[GGA-PBEsol] Al3AsN2 in P63mc, no. 186, Mg substituting for Al (next to 4 N), 1 out of 24: density of states within about 0.4 eV of the Fermi energy = 0.128 states/eV per atom
[GGA-PBEsol] La2IrAu3Ga4 in P-4m2: density of states within about 0.4 eV of the Fermi energy = 0.560 states/eV per atom
[LDA] Cu2Te in C2/m, Bi substituting for Te, 1 in 8: density of states within about 0.4 eV of the Fermi energy = 0.268 states/eV per atom
[HSE] Hf3RuSZr3 in P1, no. 1: density of states within about 0.4 eV of the Fermi energy = 0.464 states/eV per atom
[HSE] Cr6Ge6Ho in P6/mmm, no. 191: density of states within about 0.4 eV of the Fermi energy = 0.479 states/eV per atom, DOS spin polarization near E_F = -21.95 %, maximum local spin moment = 3.515 μ_B
[r²SCAN] Pt2Pd3Cu in P4/mmm: density of states within about 0.4 eV of the Fermi energy = 1.283 states/eV per atom, arithmetic mean of the Voigt and Reuss shear moduli = 57.85 GPa, Hill Young's modulus E_H = 158.9 GPa, elastic stiffness coefficient c11 = 316.6 GPa, elastic stiffness coefficient c12 = 136.1 GPa, elastic stiffness coefficient c13 = 185.0 GPa
[HSE] Hf4NiSi in P4/mcc, no. 124: density of states within about 0.4 eV of the Fermi energy = 0.689 states/eV per atom
[r²SCAN] Au2CuTe4 in C2/m, no. 12: density of states within about 0.4 eV of the Fermi energy = 0.479 states/eV per atom
[GGA-PBEsol] rutile VO2 in P42/mnm, Sc substituting for V, 1 in 8: density of states within about 0.4 eV of the Fermi energy = 0.476 states/eV per atom, DOS spin polarization near E_F = 72.35 %, total spin magnetic moment of the cell = 5.999 μ_B, maximum local spin moment = 0.844 μ_B
[AM05] PdPtSi in Pnma, no. 62: density of states within about 0.4 eV of the Fermi energy = 0.191 states/eV per atom
[GGA-PBEsol] Al8Ca3La in R3m, no. 160, neutral Al-site vacancy (site 2 of 4), 48 atoms/cell: density of states within about 0.4 eV of the Fermi energy = 0.534 states/eV per atom
[HSE] NiPtSb4 in P2/m, no. 10, neutral Ni-site vacancy, 24 atoms/cell: density of states within about 0.4 eV of the Fermi energy = 0.344 states/eV per atom